Calculations on tetragonal Ca2SnTiO6 (calcium tin titanium oxide) in P4/mmm, No. 123 with SevenNet-0 (machine-learned potential) (remark: without LO-TO splitting) yield a highest zone-center phonon frequency of 786 cm-1.
With PET-OMAD-S (machine-learned potential), we obtain for trigonal LuAlP2 (lutetium aluminum phosphide) in P3m1, No. 156 an elastic constant C44 of 8.35 GPa and a Poisson's ratio (Hill average) of 0.393.
Calculations on trigonal Te in P3221 (+1% uniaxial strain along [1-100], other dimensions held) with LDA yield a calculated band gap of 0.00 eV. Experiment gives unstrained Te (hexagonal, P3121) a band gap of 0.33 eV.
Calculations on orthorhombic NaAs (sodium arsenide) in P2_12_12_1, No. 19 with PBEsol+D3(BJ) yield a volume of 22.2 Å³/atom.
With PBEsol, we obtain for BaSrHf2O6 in P4/mmm (-1.5% biaxial strain in the (001) plane, other dimensions held) a calculated smallest direct gap of 3.772 eV.
With PET-OMAD-S (machine-learned potential), we obtain for monoclinic YTaO4 (yttrium tantalum oxide) in C2/m, No. 12 (-3% uniaxial strain along [100], other dimensions held) an energy relative to the unstrained cell of 10.48 meV/atom and a uniaxial stress, positive in tension of -7.544 GPa.
With r2SCAN, we obtain for tetragonal Hf2Nb2CrN5 (hafnium niobium chromium nitride) in I4/mmm, No. 139 a net magnetic moment of 0.25 μB/atom.
Calculations on rhombohedral Ga2InN3 (gallium indium nitride) in R3, No. 146 (+1.6% uniaxial strain along [0001]) with PBEsol yield a volume of 12.8 Å³/atom.
Calculations on hexagonal MgCd2Se3 (magnesium cadmium selenide) in P6_3mc, No. 186 with PET-OMAD-S+D3(BJ) (machine-learned potential) yield a bulk modulus of 53 GPa.
With SevenNet-0 (machine-learned potential), we obtain for trigonal AgNiAl3 intermetallic in P3m1, No. 156 a volume of 15.8 Å³/atom.
Calculations on trigonal SnSi5Ge6 in P3m1, No. 156 (-3% biaxial strain in the (0001) plane) with r2SCAN yield a volume of 21.4 Å³/atom.
With PBE, we obtain for orthorhombic HfNb3Ge4 (hafnium niobium germanide) in Pmmn, No. 59 a density of states within about 0.4 eV of the Fermi level of 0.503 states/eV per atom.
Calculations on orthorhombic ordered Zr0.25Ti0.75Si in Pmm2, No. 25 with PBEsol (remark: doubtful) yield a lattice constant b of 7.491 Å, a lattice constant c of 4.435 Å and a mean distance to the nearest neighbour of 2.605 Å.
Calculations on tetragonal BaPbHf2O6 (barium lead hafnium oxide) in P4/mmm, No. 123 with LDA yield a volume of 13.8 Å³/atom.
Calculations on orthorhombic TaMo intermetallic in Cmmm, No. 65 (+1.5% biaxial strain in the (100) plane) with EAM (force field) yield a volume of 16.9 Å³/atom.
Calculations on PbCdTe2 in Cm with MS2 (remark: doubtful: it includes the strain energy of another functional's geometry) yield a formation energy of -0.32 eV/atom.